(101)-oriented alpha-cristobalite SiO2 with 4.9 Q3 Si-OH surface sites per nm², band of the bend of MoH bonded to three Cl and O (one mode per cell) at the reacting site after the step O-MoCl4* + SiH4 → O-MoHCl3* + SiH3Cl (earlier: MoCl5 binds at O-H and loses Cl as HCl), simulation cell of 1.6 nm² by rev-vdW-DF2 (remark: not checked against measurements; the product may have lower forms) → infrared intensity (per cell, field normal to the surface) 0.1 km/mol